First-principles data

We ran r²SCAN + Kubo-Greenwood on PBEsol geometries on randomly distributed substitutional Cl on Ru sites in RuAl intermetallic (space group Pm-3m, #221) (Ru-site fraction 12%, overall site fraction 6.1/100, no phonons, direction-averaged) (remark: not checked against measurements; many defects may have changed form on relaxing) and found that its electrical resistivity in the T → 0 limit is 138 μΩ-cm and its residual resistivity per unit defect concentration is 23 μΩ cm per % of sites.